Formula, Space group, System, Theory, Remark, ΔM_tot per vacancy [μ_B]
As1 In1 Mg1 Te1, Pca2_1, V_{Te}× defect, r²SCAN+rVV10, -, 0.00
barium actinium silver telluride BaAcAgTe3, Pnma, V_{Te}× defect, r²SCAN+rVV10, -, 0.00
F1 N1 Pa1, R-3m, V_{N}× defect, r2SCAN, -, 1
calcium lanthanum ruthenium oxide Ca2LaRuO6, Pc, V_{O}× defect, r2SCAN, -, 1.99
Ag5 Cd8 In8 Li3 S24, P2, V_{Ag}× defect, r2SCAN, -, 0.00
lutetium zirconium nitride Lu8Zr7N6, P-31m, V_{N}× defect, r2SCAN, -, 0.00
Gd2 O2 Se3 V2, C2/m, Vac_{V}× defect, r2SCAN, -, 2.63
magnesium chromium nitride Mg2Cr3N5, R-3m, V_{N}× defect, r2SCAN, -, 2.27
La3AsSe3, R3c, neutral Se vacancy, r²SCAN+rVV10, -, 0.00
strontium lanthanum copper oxide Sr2La2Cu3O10, I4/mmm, V_{O}× defect, r2SCAN, -, 0.00
tungsten molybdenum telluride W8Mo5Te26, Ama2, V_{Te}× defect, r²SCAN+rVV10, -, 0.00
ThPt3 intermetallic, Pm-3m, V_{Pt}× defect, r2SCAN, -, 0.00
OsPt2Sb2As2Te2, P21, neutral Sb vacancy, r²SCAN+rVV10, -, 0.00
CaGd3Tb4N8, Cmmm, neutral N vacancy, r2SCAN, 4f moments left out, 2.89
nickel vanadium oxide NiV3O6, R-3, Vac_{O}× defect, r2SCAN, -, 2
beryllium thorium nitride BeThN2, P2_1/c, V_{N}× defect, r2SCAN, -, 1
La4YAu2Bi intermetallic, I4/mcm, V_{La}× defect, r²SCAN+rVV10, -, -1.38
strontium beryllium nitride SrBe2N2, P4/mbm, V_{N}× defect, r2SCAN, -, 0.00
gold scandium hafnium nitride AuScHf2N2, P6_3/mmc, V_{N}× defect, LDA, -, 0.00
rubidium barium zirconium oxide RbBa7Zr8O24, Pm-3m, V_{O}× defect, r2SCAN, -, 0.00
lutetium zirconium nitride Lu2ZrN2, P-3m1, V_{N}× defect, r²SCAN+rVV10, -, 1.12
calcium gold silicide Ca8Au3Si12, Amm2, V_{Ca}× defect, r2SCAN, -, 0.00
scheelite LuVO4, -, Vac_{O}× defect, r2SCAN, -, 2
GaAl2Se3, C2/c, neutral Se vacancy, r²SCAN+D4, -, 0.00
Na1 S3 Si1 Sr3, I-43m, V_{S}× defect, r2SCAN, -, 0.00
gadolinium aluminum oxide Gd12Al12O35, Pm, V_{Gd}× defect, r2SCAN, -, 6
La1 N6 Re1 Sr1 W1, R3, V_{N}× defect, r2SCAN, -, 0.00
potassium bismuth vanadium oxide K16BiV15O48, Pm, Vac_{O}× defect, r2SCAN, -, 0.00
Ba8 Hf1 Ir4 O24 Ta3, Pm-3m, V_{O}× defect, r2SCAN, -, 0.47
La2CuRhO6, P21/c, neutral Cu vacancy, r2SCAN, -, 1
gallium aluminum nitride GaAl3N4, Cm, V_{Ga}× defect, r2SCAN, -, 3
niobium carbide Nb5C2, C2/c, V_{C}× defect, r2SCAN, -, 0.00